According to PBEsol on HSE06 geometries, a Tc atom occupying a Zr lattice site in monoclinic ZrO₂ (charge +2, spin 1/2, about C1 symmetry, nucleus: O with 1 Tc at 1.99 Å and 3 Zr at 2.24 to 2.44 Å, 1.99 Å from the atom with the most spin) has a Fermi contact hyperfine coupling a_iso of ¹⁷O of -1.36 MHz, an anisotropic part b of the ¹⁷O hyperfine interaction (A∥ = a_iso + 2b) of -9.78 MHz, a CQ(¹⁷O) of -4.59 MHz and a spin-up minus spin-down electron count in the atom's Voronoi cell of 0.056 electrons.

At the PBEsol on HSE06 geometries level, a complex of a Ga atom occupying a Hf lattice site and a W atom occupying a Hf lattice site in ordered Hf₀.₅Zr₀.₅O₂ in Pc (polar orthorhombic phase, Hf and Zr in alternate (001) planes, charge -1, spin 1, about C1 symmetry, nucleus: O with 1 Ga at 2.07 Å, 1 W at 2.17 Å and 2 Zr at 2.17 to 2.31 Å, 2.17 Å from the atom with the most spin) shows a Fermi contact hyperfine coupling a_iso of ¹⁷O of -1.88 MHz, an anisotropic part b of the ¹⁷O hyperfine interaction (A∥ = a_iso + 2b) of -2.42 MHz, a CQ(¹⁷O) of -1.97 MHz and a spin-up minus spin-down electron count in the atom's Voronoi cell of 0.049 electrons.

According to DD-PBE0 on HSE06 geometries, a complex of an In atom occupying a Hf lattice site and a S atom occupying an O lattice site in monoclinic HfO₂ (charge 0, spin 1/2, on the O site with 3 Hf at a mean 2.08 Å, about C1 symmetry, nucleus: O with 3 Hf at 2.08 to 2.14 Å, 2.99 Å from the atom with the most spin) (remark: this charge is never the stable one) has a Fermi contact hyperfine coupling a_iso of ¹⁷O of -6.83 MHz, an anisotropic part b of the ¹⁷O hyperfine interaction (A∥ = a_iso + 2b) of -4.17 MHz, a CQ(¹⁷O) of 1.83 MHz and a spin-up minus spin-down electron count in the atom's Voronoi cell of 0.028 electrons.

At the HSE06 hybrid DFT level, Co in an interstitial position in alpha-Al₂O₃ (charge +2, spin 3/2, about Ci symmetry, nucleus: O with 4 Al at 1.90 to 2.09 Å and 1 Co at 1.98 Å, 1.98 Å from the atom with the most spin, mean of 2 alike) shows a Fermi contact hyperfine coupling a_iso of ¹⁷O of -13.9 MHz, an anisotropic part b of the ¹⁷O hyperfine interaction (A∥ = a_iso + 2b) of -3.76 MHz, a CQ(¹⁷O) of 1.90 MHz, a nuclear quadrupole coupling asymmetry η of 0.19, a spin-up minus spin-down electron count in the atom's Voronoi cell of 0.065 electrons and a l = 0 projected spin population in the atom's PAW sphere of 0.005 electrons.